{"formula": "α-cristobalite SiO2(101) with 4.9 single silanols per nm²", "case": "etch step (*O)3Si(NH2) + HCl(g) → (*O)3SiCl + NH3(g) (HCl replacing NH2), 1.63 nm² cell", "xc": "HSE06-D3(BJ)//r2SCAN+rVV10 with a ωB97M-V cluster correction", "remark": "r2SCAN+rVV10 missed its lab check on barriers; a higher saddle may lie on the way; the saddle covers only a later part of the step", "activation barrier with respect to the path's initial configuration [eV]": 0.66, "barrier height relative to the separated reactants [eV]": -0.07}
{"formula": "clean Si(001)-2×1", "case": "reaction SiCl4(g) → SiCl3* + Cl* (dissociative adsorption; the two halves go to the two atoms of one dimer) at whichever two nearby dimer atoms give the lowest path (bare Si and bare Si), 2.36 nm² cell", "xc": "rev-vdW-DF2//r2SCAN+rVV10", "remark": "r2SCAN+rVV10 missed its lab check on barriers", "activation energy with respect to the adsorbed reactant [eV]": 0.28, "transition state energy with respect to the isolated reactants [eV]": -0.14, "reverse barrier height E_b,rev [eV]": 2.29, "overall kinetic barrier (largest cumulative energy climb between any state and a later one) [eV]": 0.28}
{"formula": "Mo(110) with 8.0 F/nm² on the terrace", "case": "etch step *MoF3 + *F → MoF4(g) (the Mo is an adatom, and takes F from the terrace), surface area of 1.12 nm² per cell", "xc": "RPBE//r2SCAN+rVV10", "remark": "not checked against measurements", "barrier height [eV]": 0.29, "reverse barrier from the adsorbed products [eV]": 0.61}
{"formula": "Si₀.₅Ge₀.₅(001) 2×1 surface with spectator H adatoms away from the reaction site", "case": "reaction Ge2H6(g) → GeH3* + GeH3* (dissociative adsorption) at the two atoms of one dimer (bare Si and bare Si), A = 2.46 nm² per surface cell", "xc": "HSE06-D3(BJ)//r2SCAN+rVV10", "remark": "r2SCAN+rVV10 missed its lab check on barriers; a lower path may exist; one random arrangement of the alloy", "activation energy with respect to the adsorbed reactant [eV]": 0.55, "transition state energy with respect to the isolated reactants [eV]": -0.15, "reverse barrier height E_b,rev [eV]": 2.68, "overall kinetic barrier (largest cumulative energy climb between any state and a later one) [eV]": 0.55}
{"formula": "β-Si₃N₄(0001) surface with 6.0 NH₂/nm² and 6.0 NH/nm²", "case": "reaction N-H* + GaMe3 → N-GaMe2* + CH4 (first ligand exchange), A = 1.50 nm² per surface cell", "xc": "HSE06-D3(BJ)//r2SCAN+rVV10", "remark": "r2SCAN+rVV10 missed its lab check on barriers", "activation energy with respect to the adsorbed reactant [eV]": 1.42, "transition state energy with respect to the isolated reactants [eV]": 0.28, "reverse barrier from the adsorbed products [eV]": 1.45}
{"formula": "amorphous HfO₂ surface with an OH density of 6.7 nm⁻²", "case": "reaction O-H* + Ru(cymene)(chd) → O-Ru(chd)(cymene·H)* (Ru(cymene)(chd) = (1,3-cyclohexadiene)(p-cymene)ruthenium), A = 1.19 nm² per cell", "xc": "optB88-vdW//r2SCAN+rVV10", "remark": "r2SCAN+rVV10 missed its lab check on barriers; a lower path may exist; one patch of a glass that a learned potential made", "energy barrier with respect to the adsorbed state [eV]": 1.53, "TS energy relative to separated reactants [eV]": -0.07}
{"formula": "Ge₀.₈₇₅Sn₀.₁₂₅ (001) 2x1, clean, fully strained to Ge, in-plane strain −1.9%", "case": "reaction BH3(g) → BH2* + H* (dissociative adsorption) at the two atoms of one dimer (bare Ge and bare Ge), A = 2.56 nm² per surface cell", "xc": "HSE06-D3(BJ)//r2SCAN+rVV10", "remark": "r2SCAN+rVV10 missed its lab check on barriers; one random arrangement of the alloy", "activation energy with respect to the adsorbed reactant [eV]": 0.14, "transition state energy with respect to the isolated reactants [eV]": -1.28}